crystal & system & functional & length of the new H-N bond in the product [Å] \\
\hline
otherwise clean InN(10-10) & reaction C2H5* → H* + C2H4(g) (β-hydride elimination; the group's β H atom goes to a surface N atom that is three or more bonds from its site) at two bonded surface atoms (In-C2H5 and N-H), 1.61 nm² cell & r2SCAN+rVV10 & 1.02 \\